Computed values

At the RPBE level, Pt solute atom at the [0001]-tilt Σ7 (21$\bar{3}$0) symmetric GB in hexagonal close-packed Ru (areal solute density 1/0.61 nm⁻²) (remark: the same calculation in r2SCAN missed its lab check) shows a ΔE$_{seg}$ for the most stable segregation site, bulk Ru substitutional reference (negative = attractive) of -0.45 eV.